First-principles data

- amorphous In-Ga-Zn oxide (In:Ga:Zn = 2:1:1), O vacancy (charge +1; the missing O was bonded to 1 Ga and 2 Zn; nearest metals Ga at 1.8 Å, Zn at 2.0 Å, Zn at 2.8 Å, Zn at 3.0 Å and Zn at 3.3 Å): DFT-r2SCAN (remark: not checked against measurements; a learned potential made the glass; this form is never the stable one in HSE06) standard deviation of the whole ESR pattern from In, Ga and H hyperfine splittings 89.4 mT, standard deviation of the whole ESR pattern from In, Ga and H hyperfine splittings (without the nucleus that adds most) 9.5 mT, participation ratio of the spin (as a share of a cell of about 170 atoms) 0.032
- amorphous Si3N4 with 4.3 F and 4.3 NH per nm², reaction Ru(tmm)(CO)3 → Ru(tmm)(CO)2* + CO (Ru(tmm)(CO)3 = tricarbonyl(trimethylenemethane)ruthenium), 1.16 nm² cell, gas at 10 Pa: transition-state theory on rev-vdW-DF2//r2SCAN+rVV10 (remark: this method missed its lab check on sticking probabilities; its edge-sharing tetrahedra may be unusually reactive; one patch of a glass that a learned potential made; the slab has a lower form; with estimated vibrations) log10 of the net rate per site in s⁻¹, ignoring competing reactions (150 °C) -16.3, log10 of the net rate per site in s⁻¹, ignoring competing reactions (250 °C) -13.1, log10 of the net rate per site in s⁻¹, ignoring competing reactions (350 °C) -11.0, log10 of the net rate per site in s⁻¹, ignoring competing reactions (450 °C) -9.4
- unsupported (01-12) slab of corundum-type α-Al2O3 (space group R-3c) containing 8 cation layers, indexed on a 4.8 × 4.8 × 13.0 Å cell, with 1 × (O added as a peroxide) on each face per 24 Å² cell: r2SCAN+rVV10 (remark: not checked against measurements; the k-mesh can miss a band edge) electron affinity (from the bulk band edge, mean of both faces) 1.57 eV
- a shorted capacitor of polar (Pca21) Hf0.5Zr0.5O2 (001) between LaO-ended LaNiO3(001) electrodes, 8 cation planes thick, ordered alloy, cubic perovskite LaNiO3 strained to fit the film, abrupt single-domain model, polarization counted from cubic fluorite: r2SCAN+rVV10 (remark: not checked against measurements; the electrode is strained by up to 6.2%; an electrode reconstructed) out-of-plane electric field in the film (negative if it opposes the polarization) -1.9 MV/cm